First-principles data

Within r2SCAN, η-carbide W4Ni2C is found to have a density of 16.15 g/cm³, an energy above competing phases of 2 meV/atom, a cohesive energy of 7.04 eV/atom and a states at Fermi level of 0.53 per eV per atom.
LaNiAg [Cmcm, no. 63] was studied in r2SCAN, where its density equals 7.96 g/cm³, its energy above competing phases equals 20 meV/atom, its cohesive energy equals 4.08 eV/atom and its states at Fermi level equals 0.72 per eV per atom.
MgHf4O9 [C2/m, no. 12] was studied in r2SCAN, where its density equals 9.04 g/cm³, its energy above competing phases equals 71 meV/atom and its cohesive energy equals 7.38 eV/atom.
Within r2SCAN, SrBe2N2 [I4/mcm, no. 140] is found to have a density of 3.75 g/cm³, an energy above competing phases of -122 meV/atom and a cohesive energy of 5.02 eV/atom.